{"compound": "TlBi₃Te₂I₆", "space_group": "C2", "method": "r²SCAN+rVV10", "formation energy from the elements [eV/atom]": -0.46}
{"compound": "TaPd4", "space_group": "I4/m", "method": "r2SCAN", "bulk resistivity at room temperature [μΩ-cm]": 33.9}
{"compound": "CuPdAl₂O₄", "space_group": "R3̄m", "method": "r2SCAN", "modulus of elasticity in shear [GPa]": 94, "Young modulus [GPa]": 244}
{"compound": "Cu₂CdGeTe₂S₂", "space_group": "C2", "method": "r2SCAN", "formation energy from the elements [eV/atom]": -0.34}
{"compound": "Cu₃O₂", "space_group": "Cmmm", "method": "r²SCAN+U", "net magnetic moment μ [Bohr magnetons per atom]": 0.00}
{"compound": "zinc-blende aluminium nitride", "system": "temperature: 300, grain: 20", "method": "PBEsol", "lattice thermal conductivity κl parallel to c at T = 300 K from Boltzmann transport calculations with the PBEsol functional [W/(m·K)]": 288.81, "measured": "AlN (hexagonal, P63mc): thermal conductivity = 285 W/(m K)"}
{"compound": "Sr3WO6", "space_group": "P21/c", "system": "temperature: 300", "method": "Boltzmann equation in the hybrid HSE06", "average lattice thermal conductivity at 300 K from the Boltzmann transport equation (HSE06) [W/(m·K)]": 1.66, "smallest principal value of the HSE06 BTE lattice thermal conductivity tensor at 300 K [W/(m·K)]": 1.57, "highest-to-lowest directional ratio of lattice thermal conductivity κl at 300 K obtained by solving the BTE with HSE06": 1.14, "avg. phonon linewidth/frequency (300 K, BTE, HSE06) [%]": 4.80, "relative weight of the Wigner coherence term in κ_lat at 300 K (BTE with the HSE06 hybrid functional) [%]": 28.00}
{"compound": "Ni₃Be₂Si", "space_group": "P3̄m1", "method": "r2SCAN", "volume per atom [Å³ per atom]": 9.5}
{"compound": "fluorite-type PtIn₂", "method": "r2SCAN", "crystallographic density Dx [g/cm³]": 10.74, "energy above the convex hull of competing phases [meV per atom]": -50, "atomization energy per atom [eV/atom]": 4.10, "DOS at EF [per eV per atom]": 0.37, "measured": "density = 10.94 g/cm³ (damiaoite, given as specific gravity)"}
{"compound": "zirconium mononitride", "space_group": "P6₃/mmc", "method": "r2SCAN", "compression modulus [GPa]": 260, "measured": "ZrN (Fm-3m): bulk modulus = 248 GPa"}
{"compound": "PdBe₄Al", "space_group": "F4̄3m", "method": "r2SCAN", "compression modulus [GPa]": 151}
{"compound": "MgHgCd₂S₄(102) slab", "space_group": "I4̄2m", "method": "r²SCAN+rVV10", "valence band maximum below the vacuum level [eV]": 6.27}
{"compound": "CaAl₂TiN₄(011̄2) slab", "space_group": "R3̄m", "method": "r2SCAN", "valence band maximum below the vacuum level [eV]": 3.81}
{"compound": "TiMn", "space_group": "Pm3̄m", "method": "r2SCAN", "calculated band-gap energy [eV]": 0.00}
{"compound": "mercury gallium telluride", "space_group": "P2₁2₁2₁", "method": "r²SCAN+rVV10", "crystallographic density Dx [g/cm³]": 6.32, "energy above the convex hull of competing phases [meV per atom]": 15, "atomization energy per atom [eV/atom]": 2.74, "measured": "HgGa2Te4 (defect chalcopyrite or defect stannite): density = 6.42 g/cm³ (298 K)"}
{"compound": "ZrPd₂Pt", "space_group": "Cmcm", "system": "spin-orbit: if heavy", "method": "the Boltzmann equation for a metal (on r²SCAN's electron-phonon coupling, with PBEsol's spin-orbit correction)", "ρph(300 K) from r2SCAN with any SOC correction [μΩ-cm]": 17.47, "electrical resistivity due to phonon scattering at 300 K in the direction of highest conductivity (r²SCAN plus any spin-orbit coupling correction) [μΩ-cm]": 13.96, "maximum-to-minimum directional resistivity ratio from r2SCAN with any spin-orbit coupling correction": 1.65, "300 K mean free path of conduction electrons [nm]": 23.1, "Drude momentum relaxation time of electrons at 300 K in r2SCAN, with any spin-orbit coupling correction included [fs]": 29.0, "r2SCAN square-wire resistivity ρ (w = 8 nm, T = 300 K, any SOC correction included) [μΩ-cm]": 34.3}
{"compound": "Cu₃In₉Se₁₄", "space_group": "P1", "system": "temperature: 300", "method": "Boltzmann equation in r²SCAN", "avg. lattice thermal conductivity (LTC) at 300 K with the r2SCAN meta-GGA [W/(m·K)]": 0.76, "minimum principal component of κph(300 K) from the BTE at the r²SCAN level [W/(m·K)]": 0.74, "lattice thermal conductivity anisotropy ratio κ_max/κ_min at 300 K (BTE, r2SCAN)": 1.06, "mean relative phonon linewidth at 300 K (BTE, r2SCAN) [%]": 3.42, "wave-like tunneling fraction of the lattice thermal conductivity at 300 K from the Boltzmann transport equation with r2SCAN [%]": 19.92}
{"compound": "scandium oxide fluoride", "space_group": "P6̄m2", "method": "HSE06", "calculated minimum vertical gap between the valence and conduction bands [eV]": 5.76}
{"compound": "ZnBe₂Te₃", "space_group": "Imm2", "method": "r2SCAN", "modulus of elasticity in shear [GPa]": 36, "Young modulus [GPa]": 88}
{"compound": "Na₆Fe₃(PO₄)₄", "space_group": "I4̄3d", "method": "r²SCAN+U, with HSE06's ε∞", "εs": 9.2}
{"compound": "Mg₅Zn(NO₃)(OH)₇F₄", "space_group": "P2₁", "method": "HSE06", "calculated band-gap energy [eV]": 4.17}
{"compound": "Os₄GaGe₃", "space_group": "R3", "method": "r²SCAN+rVV10", "volume per atom [Å³ per atom]": 14.4}
{"compound": "AsP", "space_group": "R3m", "method": "r²SCAN+rVV10", "volume per atom [Å³ per atom]": 27.1}
{"compound": "HfBeGe", "space_group": "P6₃/mmc", "method": "r2SCAN", "crystallographic density Dx [g/cm³]": 9.85, "energy above the convex hull of competing phases [meV per atom]": 7, "atomization energy per atom [eV/atom]": 5.26, "DOS at EF [per eV per atom]": 0.11}